Computed values

formula  symmetry  functional  enthalpy of formation [eV atom⁻¹]
ordered BeHg$_{0.5}$Zn$_{0.5}$Te$_{2}$  P3m1  PBEsol  -0.24
Mg$_{3}$GeN  Pm$\bar{3}$m  LDA  -0.58
CaSnSeO$_{6}$  P312  r2SCAN  -1.68
Zr$_{2}$InN  R$\bar{3}$m  PET-OMAD-S (machine-learned potential)  -1.23